wurtzite GaN (#186), substitutional Al on the Ga site adjacent to substitutional Be on the Ga site by DFT (r2SCAN) => pair binding energy for Al_Ga⁰ + Be_Ga⁰ → (Al_Ga-Be_Ga)⁰ (energy released on pairing) 0.02 eV, pair binding energy for Al_Ga⁰ + Be_Ga⁻ → (Al_Ga-Be_Ga)⁻ (energy released on pairing) -0.02 eV
Rb2WCl6 (C2/m), (110) surface, ending in RbCl3 over W by r2SCAN+U+rVV10 => surface formation energy 0.2 J/m2